At the DFT (PBEsol) level, the (110) surface of Ba2HoNbO6 [Fm-3m] (11.9 Å film) shows a valence band maximum below the vacuum level of 4.07 eV.

According to DFT (r2SCAN), CuGe₂As₃ [No. 9] has a heat of formation of -0.07 eV atom⁻¹.

At the DFT (PBEsol) level, a (100)-oriented slab of Rb₂CdF₂Cl₂ (≈9-Å-thick layer with the outermost Cd substituted by Hg, indices in the ordered crystal's lattice basis) shows a valence band maximum below the vacuum level of 5.47 eV.

At the DFT (PBEsol) level, Ag₆Cu [No. 148] shows a heat of formation of 0.05 eV atom⁻¹.

According to vdW-DF, Cu(Ni) in nickel tungstate [No. 13] (1 out of 4) has a total spin moment per cell of 5 μ_B and a maximum site-projected spin moment of 1.478 μ_B.

According to DFT (PBEsol), Pt2Cu3 [P42/m] has a DOS near E_F (about ±0.2 eV) of 0.574 states/eV per atom, a G_VRH of 63.67 GPa, a Young's modulus (Voigt–Reuss–Hill average) of 173.7 GPa, a C11 of 277.5 GPa, a C12 of 167.1 GPa and a C13 of 185.7 GPa.

According to PET-OMat-S (machine-learned potential), Y₄Zn₃Ga [No. 166] has a K_0 of 58 GPa.

At the r²SCAN+D3(BJ)-ATM level, CaYS₂ [No. 194] shows a V/N of 21.8 A^3/atom.

At the DFT (r2SCAN) level, a (110)-oriented surface of B1 indium arsenide (4.0 Å thick film) shows a mean nearest-neighbour distance of 2.620 angstrom, an extent of the slab's atomic coordinates along the surface normal of 2.392 angstrom and a closest atom–atom distance of 2.620 angstrom.

At the DFT (PBEsol) level, a (112̄0)-oriented surface of LaHg₂ [No. 191] (7.5 Å thick film) shows a DOS near E_F (about ±0.2 eV) of 0.996 states/eV per atom.

At the N12-SX level, a (010)-oriented surface of Cs₂SiH₂F₄ [No. 12] (11.8 Å thick film) shows a computed E_g^dir of 5.233 eV.

According to DFT (r2SCAN), Ba₂Mg₄In₃Ga [No. 21] has an a of 6.886 angstrom, a lattice constant b of 6.907 angstrom and a length of lattice vector c of 12.25 angstrom.

According to MACE-MPA-0 (machine-learned potential), Vac(Ge)⁰ (next to 8 Ge, 2 Nb, 1 Si and 3 Ti) in Ti₃NbGe₅Si₃ [No. 3] (36-atom cell, chemical potentials of the pure elements) has a formation energy of 1.43 eV.

According to DFT (r2SCAN), Sb(Sn) (site 1 of 3) in Sr₂MgGa₃Sn₄ [No. 21] (1 out of 12) has an a of 7.189 angstrom, a lattice constant b of 6.995 angstrom, a length of lattice vector c of 10.70 angstrom, an average distance from the impurity site to the 4 nearest atoms of 2.860 angstrom and a per-atom volume change ΔV/V_0 of 0.298 %.

At the DFT (r2SCAN) level, NbRhCuIn [No. 216] shows a V/N of 15.8 A^3/atom.

According to DFT (r2SCAN), a (112̄0)-oriented surface of Al₄P₂AsSb [No. 156] (4.0 Å thick film) has a valence band maximum below the vacuum level of 5.84 eV.

According to DFT (r2SCAN), a neutral Se-on-Ga antisite (next to 1 Ga and 3 Se) in Ga2SeS [R3m] (28-atom cell, from the pure elements) (remark: doubtful: it includes the strain energy of another functional's geometry) has a formation energy of 3.33 eV.

At the EV93 level, a (11-20) film of LaAuCu2 (about 9 Å thick (on the ordered crystal's own axes), with Pt for the outermost Au) shows a work function Φ of 3.08 eV.

At the DFT (LDA) level, a (110)-oriented surface of ScPt₂In [No. 123] (12.1 Å thick film) shows a computed bandgap of 0.00 eV.

At the PET-OMat-S (machine-learned potential) level, the (10-10) surface of Sc3Zn4Si2 [P-62m] (16.7 Å film) shows a surface formation energy of 1.49 J m-2.

According to SevenNet-l3i5 (machine-learned potential), Li₄ZrTiO₆ [No. 5] has a V/N of 9.7 A^3/atom.

According to DFT (r2SCAN), a (101̄1)-oriented surface of LaC₈ [No. 191] (12.7 Å thick film) has a mean nearest-neighbour distance of 1.551 angstrom, an extent of the slab's atomic coordinates along the surface normal of 10.50 angstrom and a closest atom–atom distance of 1.418 angstrom.

At the hybrid DFT (HSE06) level, a (110)-oriented surface of RuPt₅ [No. 123] (5.8 Å thick film) (remark: doubtful: it includes the strain energy of another functional's geometry) shows a surface formation energy of 2.28 J m-2.

At the r²SCAN+SOC level, Zr(Ta) in Ta₃Zn₂N [No. 213] (1 out of 12) shows a substitution energy E_sub of -0.20 eV.

At the DFT (r2SCAN) level, a (110)-oriented surface of TiNi₂Ga [No. 123] (4.3 Å thick film) shows a surface formation energy of 1.34 J m-2.

At the optB86b-vdW+U level, anti-CdI2-type dititanium oxide shows a DOS near E_F (about ±0.4 eV) of 0.431 states/eV per atom.

According to DFT (r2SCAN), a (110)-oriented surface of Y₂Sb [No. 62] (7.6 Å thick film) has a work function Φ of 3.23 eV.

According to rMS-RPBEl, an atomically thin sheet of OsO₂Cl₂ [No. 139] (thickness 1 layer) (remark: doubtful) has a work function Φ of 6.96 eV.

According to PET-OMAD-S (machine-learned potential), RbSnInCl₆ [No. 149] has a C44 of 5.75 GPa, a polycrystalline Poisson's ratio ν (Hill average) of 0.376, a polycrystalline longitudinal sound velocity of 2.480 km s⁻¹, a polycrystalline transverse sound velocity of 1.104 km s⁻¹ and an elastic-constant Debye temperature T_D of 115.5 K.

In the lab, MgTiO3 (R-3) shows a band gap of 3.7 eV (geikielite). At the r²SCAN0 level, ilmenite magnesium titanate shows a computed largest energy gap near the Fermi level of 6.420 eV and a computed HOMO-LUMO gap of 6.420 eV.

At the DFT (PBEsol) level, V3Cr2 [I4/mmm] shows a C33 of 366.7 GPa, a C44 of 15.17 GPa and a polycrystalline Poisson's ratio ν (Hill average) of 0.421.

At the PET-OMat-S (machine-learned potential) level, Rh₈CoNi [No. 10] shows a K_0 of 219 GPa.